DFT results

We ran DFT (PBEsol) on the (100) WPtNi surface (I4mm) (6.8 Å film) and found that its magnetic moment is 0.08 μB per atom. When the (110) RhNiCuZn surface (F-43m) (4.1 Å film) is calculated with hybrid DFT (HSE06), the magnetic moment is 0.27 μB per atom. We ran DFT (r2SCAN) on the (110) NbVMn2 surface (P4/mmm) (4.1 Å film) (remark: doubtful) and found that its magnetic moment is 0.61 μB per atom. When BaV2MoO8 (C2/m) is calculated with BEEF-vdW, the magnetic moment is 0.17 μB per atom. When the (100) BaLaNiRuO6 surface (I-4) (11.1 Å film) is calculated with r2SCAN+rVV10, the magnetic moment is 0.50 μB per atom. We ran DFT (r2SCAN) on NdAlGe2 (P-3m1) and found that its magnetic moment is 0.84 μB per atom. When the (001) GdVO3 surface (Pnma) (5.3 Å film) is calculated with hybrid DFT (HSE06) (remark: not the ground state), the magnetic moment is 1.80 μB per atom. When V2CrB6 (P6/mmm) is calculated with DFT (PBEsol), the magnetic moment is 0.08 μB per atom. We ran r2SCAN+rVV10 on the (110) RuIr4Co3 surface (P4/mmm) (5.6 Å film) (remark: doubtful) and found that its magnetic moment is 0.92 μB per atom. We ran DFT (r2SCAN) on MnNi5Zn6 (Immm) and found that its magnetic moment is 0.30 μB per atom. We ran DFT (r2SCAN) on LiFeCl4 (I-4) and found that its magnetic moment is 0.83 μB per atom. When the (111) L12 UPb3 surface (10.9 Å film) is calculated with PBEsol+SOC (remark: not the ground state; doubtful), the magnetic moment is 0.53 μB per atom. When Zr5NbFe3Zn3 (Cmm2) is calculated with DFT (PBEsol), the magnetic moment is 0.14 μB per atom. When the (110) FePt4Zn surface (P4/mmm) (7.7 Å film) is calculated with hybrid DFT (HSE06), the magnetic moment is 0.70 μB per atom. We ran HSEsol on the (10-10) Co2Pd surface (P-62m) (7.8 Å film) (remark: doubtful: the cells may be in different spin or electronic states, so their differences needn't come from the stated change) and found that its magnetic moment is 1.42 μB per atom. We ran AM05 on a thin (110)-oriented layer of RhCu4Al5 (about 9 Å thick ({310} on the underlying cubic axes), with Co for the outermost Cu) (remark: doubtful) and found that its magnetic moment is 0.00 μB per atom. When Mn2PtAl3 (P4/mmm) is calculated with DFT (PBEsol), the magnetic moment is 0.48 μB per atom. When the (100) surface of CrCo5 (C2/m) (14.7 Å film) is calculated with DFT (r2SCAN) (remark: doubtful), the magnetic moment is 1.41 μB per atom. When the (110) surface of VWSn (I4/mmm) (4.5 Å film) is calculated with DFT (PBEsol), the magnetic moment is 0.27 μB per atom. We ran hybrid DFT (HSE06) on ScZr4Co5 (P4/mmm) and found that its magnetic moment is 0.41 μB per atom. We ran DFT (PBEsol) on the (001) surface of K2NiF4-type K2CoF4 (I4/mmm) (19.6 Å film) and found that its magnetic moment is 0.43 μB per atom. When V3S4 (C2/m) is calculated with DFT (r2SCAN), the magnetic moment is 0.28 μB per atom. When a (010) film of Fe2PVO7 (about 8 Å thick ({11-20} on the underlying hexagonal axes)) is calculated with HISS, the magnetic moment is 0.73 μB per atom. When the (100) surface of Fe2NiGa (I4/mmm) (3.5 Å film) is calculated with hybrid DFT (HSE06), the magnetic moment is 1.63 μB per atom.